Calculated properties

With HSE, we obtain for ordered MgSn₀.₅Ge₀.₅O₃ (C2/m) (remark: doubtful: the cell and its end members may not have kept one structure) a mixing energy relative to MgGeO₃ and MgSnO₃ in the Cmcm structure of 11.99 meV atom⁻¹.